Computed values

compound, symmetry, method, remark, enthalpy of formation [eV/atom], experimental value
Li6SnSi2F18, P3, PBEsol+D3, doubtful: it includes the strain energy of another functional's geometry, -3.0, -
Ba₂ZnO₃, C2/c, LDA, doubtful: it includes the strain energy of another functional's geometry, -2.6, -
MoRh₂Al, P4/mmm, PBEsol, -, -0.6, -
MgRh₄Se₈, F4̄3m, OFR2, doubtful: it includes the strain energy of another functional's geometry, -0.5, -
Cd₂Mg₅ZnTe₈, Amm2, r2SCAN, -, -0.9, -
MgS, P63mc, LDA, doubtful: it includes the strain energy of another functional's geometry, -1.4, MgS (Fm-3m): formation enthalpy -347 kJ/mol (298 K)
Bi₄MoWO₁₂, Cm, LDA, doubtful: it includes the strain energy of another functional's geometry, -2.0, -
Hf₂CuIn, I4/mmm, HSE06, doubtful: it includes the strain energy of another functional's geometry, -0.2, -